Simulation summary

GGA-PBEsol predicts that Sr$_2$CaMgF$_8$ (space group I4/mmm, #139) has a formation energy of -3.8 eV per atom.
PET-MAD-S 1.6 (machine-learned potential) predicts that Zr$_5$ScVTe$_2$ (space group Amm2, #38) has a formation energy of -0.5 eV per atom.